Computed values

crystal, space group, system, method, remark, result
low-density a-InGaZnO₄ model with ρ = 5.53 g·cm⁻³, -, "Ga atom (with a share of the trapped electrons; neighbours O at 1.84, 1.84, 1.86 and 1.89 Å; nearest metal Ga at 2.70 Å; 2.25 Å from the defect) at an O vacancy (charge 0; the missing O was bonded to 1 In, 1 Ga and 2 Zn; nearest metals In at 1.9 Å, Zn at 2.0 Å, Zn at 2.2 Å, Ga at 2.3 Å and Zn at 3.6 Å)", r2SCAN ΔSCF, not checked against measurements; a learned potential made the glass, Ga 2p core-level shift (CLS) from the mean Ga binding energy in the pristine film -0.07 eV
zinc-blende GaAs, F-43m, "Si on As's site next to interstitial H, charge 0, atom: Ga with 1 Si at 2.38 Å and 3 As at 2.46 Å, 2.4 Å from the defect", r2SCAN ΔSCF, "such values missed their lab check, which had only other elements; one k-point can split like atoms by about 0.3 eV", ΔBE(Ga 2p) vs. defect-free bulk -0.30 eV; initial-state Ga 2p binding-energy shift with respect to the pristine crystal -0.25 eV; final-state term of the Ga 2p CLS (referenced to the defect-free bulk) -0.05 eV
GaN, -, "(O_N + Sn_Ga) complex, charge 0, atom: Ga with 1 O at 1.91 Å and 3 N at 1.94 to 1.95 Å, 1.9 Å from the defect", r2SCAN ΔSCF, "such values missed their lab check, which had only other elements", ΔBE(Ga 2p) vs. defect-free bulk 0.18 eV; initial-state Ga 2p binding-energy shift with respect to the pristine crystal 0.19 eV; final-state term of the Ga 2p CLS (referenced to the defect-free bulk) -0.01 eV
Ga₂O₃ in the amorphous state, -, "Ga atom (with a share of the trapped electrons; neighbours O at 1.90, 1.94, 2.07 and 2.34 Å; nearest metal Ga at 2.46 Å; 1.66 Å from the defect) at an O vacancy (charge 0; the missing O was bonded to 3 Ga; nearest metals Ga at 1.1 Å, Ga at 1.7 Å, Ga at 2.6 Å, Ga at 3.1 Å and Ga at 3.5 Å)", HSE06 ΔSCF on r2SCAN geometries, not checked against measurements; a learned potential made the glass, Ga 2p core-level shift (CLS) from the mean Ga binding energy in the pristine film -0.01 eV
amorphous phase of In-Ga-Zn-O with 4:2:3 cation stoichiometry, -, "Ga atom (neighbours O at 1.82, 1.83, 1.84 and 1.89 Å; nearest metal Ga at 3.04 Å), quenched sample no. 4, free of defects", HSE06 ΔSCF on r2SCAN geometries, not checked against measurements; a learned potential made the glass, Ga 2p core-level shift (CLS) from the mean Ga binding energy in the pristine film -0.10 eV
amorphous In-Ga-Zn oxide (In:Ga:Zn = 1:1:2), -, "Ga atom (with a share of the trapped electrons; neighbours O at 1.83, 1.85 and 1.87 Å; nearest metal Ga at 2.56 Å; 1.56 Å from the defect) at an O vacancy (charge 0; the missing O was bonded to 1 In and 2 Ga; nearest metals Ga at 1.5 Å, Ga at 1.6 Å, In at 2.3 Å, Zn at 3.1 Å and Ga at 3.4 Å)", LAK ΔSCF on r2SCAN geometries, not checked against measurements; a learned potential made the glass, Ga 2p core-level shift (CLS) from the mean Ga binding energy in the pristine film -0.39 eV
amorphous In-Ga-Zn oxide (In:Ga:Zn = 1:3:2), -, "Ga atom (neighbours O at 1.84, 1.86 and 1.91 Å; H at 1.60 Å; nearest metal Ga at 2.84 Å; 1.6 Å from the defect) at an O vacancy holding one H (charge +1; as H on metal; the missing O was bonded to 1 In and 3 Ga; nearest metals Ga at 1.6 Å, Ga at 2.3 Å, In at 2.4 Å, Ga at 2.5 Å and Ga at 3.1 Å)", LAK ΔSCF on r2SCAN geometries, "not checked against measurements; a learned potential made the glass; without the cell's charged background, about 0.2 eV higher per unit of positive charge", Ga 2p core-level shift (CLS) from the mean Ga binding energy in the pristine film 0.16 eV
amorphous indium-gallium oxide (3:1 In:Ga), -, "Ga atom (neighbours O at 1.80, 1.86 and 1.87 Å; H at 1.62 Å; nearest metal In at 3.01 Å; 1.62 Å from the defect) at an O vacancy holding one H (charge +1; as H on metal; the missing O was bonded to 1 In and 2 Ga; nearest metals Ga at 1.7 Å, In at 2.2 Å, Ga at 2.4 Å, Ga at 2.7 Å and Ga at 3.5 Å)", HSE06 ΔSCF on r2SCAN geometries, "not checked against measurements; a learned potential made the glass; without the cell's charged background, about 0.2 eV higher per unit of positive charge", Ga 2p core-level shift (CLS) from the mean Ga binding energy in the pristine film 0.04 eV
amorphous indium-gallium oxide (2:1 In:Ga), -, "Ga atom (neighbours O at 1.82, 1.83, 1.86 and 1.90 Å; nearest metal Ga at 3.12 Å), quenched sample no. 1, free of defects", r2SCAN ΔSCF, not checked against measurements; a learned potential made the glass, Ga 2p core-level shift (CLS) from the mean Ga binding energy in the pristine film 0.24 eV
amorphous phase of In-Ga-Zn-O with 1:2:1 cation stoichiometry, -, "Ga atom (with a share of the trapped electrons; neighbours O at 1.88, 2.01 and 2.04 Å; nearest metal Ga at 2.52 Å; 1.55 Å from the defect) at an O vacancy (charge 0; the missing O was bonded to 3 Ga; nearest metals Ga at 1.5 Å, Ga at 1.7 Å, Ga at 2.6 Å, Ga at 3.4 Å and Zn at 3.4 Å)", HSE06 ΔSCF on r2SCAN geometries, not checked against measurements; a learned potential made the glass, Ga 2p core-level shift (CLS) from the mean Ga binding energy in the pristine film -0.01 eV